- β-Si3N4(0001) slab terminated by 6.0 NH2 and 6.0 NH per square nanometer of surface, Hf atom (in C2H10HfN3; bonded to 3 N, and to 3 N of the surface) of the adsorbed product of the step N-Hf(NH2)(NMe2)2* + NH3 → N-Hf(NH2)2(NMe2)* + HNMe2 (earlier: Hf(NMe2)4 binds at N-H and loses NMe2 as HNMe2, then NH3 replaces the grafted group's NMe2 with NH2, releasing HNMe2), adsorption density 0.67 nm⁻²: r2SCAN+rVV10 (remark: the product may have lower forms) shortest bond length Hf-N 2.05 Å, longest bond length Hf-N 2.11 Å, shortest bond length Hf-N (to the surface) 2.13 Å, longest bond length Hf-N (to the surface) 2.75 Å, height above the adsorbate-free surface's top heavy atom 1.4 Å
- substitutional defect Re_Mo in an unsupported MoSi2N4 sheet one monolayer thick: HSE06 (remark: a carrier spreads over the cell; such sites, shapes and spins missed their lab check) net spin moment (charge 0) 1 μB, distance from the Re atom to its nearest neighbour, N (charge 0) 2.05 Å, Bader charge of the Re atom (charge 0) 1.72 e
- gaseous RhI(CO)3⁻, doublet, anion of: tricarbonyliodorhodium: ωB97X-D3(BJ) lowest Hirshfeld spin population on one carbonyl ligand 0.13, highest Hirshfeld spin population on one carbonyl ligand 0.19
- electron-impact ion-pair formation from gas-phase ZnCl(NC4H8) yielding ZnCl⁻ and rearranged NC4H8⁺, ligand: pyrrolidino: PBE0-D3(BJ)//ωB97X-D3(BJ) (remark: not checked against measurements) thermochemical threshold energy at 0 K 5.87 eV
- gas-phase dissociative ionization e⁻ + MoMeCl5 → MoMeCl4 + Cl⁺ + 2 e⁻: ωB97M-V//ωB97X-D3(BJ) (remark: not checked against measurements) thermochemical threshold energy at 0 K 14.07 eV
- Al diffusion within the Σ5 symmetric tilt grain boundary with (310) boundary plane and [001] tilt axis in fcc Cu: r2SCAN (remark: this method missed its lab check) segregation energy from its most stable site in bulk Cu (negative if bound) -0.19 eV
- bare a-InGaZnO4 surface, Si atom (in a molecule with no bond to the surface; bonded to 3 H and Si; one of 2 alike) of intact adsorbed Si2H6, adsorption density 0.86 nm⁻²: PBEsol ΔSCF on r2SCAN+rVV10 geometries (remark: its lab check passed, but had no case like this; one small patch, and a learned potential made the glass; at best metastable, as a reacted form is lower) core-level Si 2p3/2 binding energy (from the vacuum level of the adsorbate-free surface, calibrated to one measured line) 105.85 eV
- free-standing HfO2(111) (cubic P-43m parent phase, thickness of 5 cation layers), at +1.5% biaxial strain, bare, held to its symmetry: r2SCAN+rVV10 (remark: not checked against measurements; keeps its phase only while its symmetry is held) mean cation Bader charge in cation layer 1 (counted from the polarization's positive face) 2.67 e, mean cation Bader charge in cation layer 2 (counted from the polarization's positive face) 2.69 e, mean cation Bader charge in cation layer 3 (counted from the polarization's positive face) 2.69 e, mean cation Bader charge in cation layer 4 (counted from the polarization's positive face) 2.69 e, mean cation Bader charge in cation layer 5 (counted from the polarization's positive face) 2.67 e